Simulation summary

Q: What does HSE06 give for tetragonal Ru2NiPdSi2 (P4/mmm)?
A: The volume is 12.7 Å³ per atom.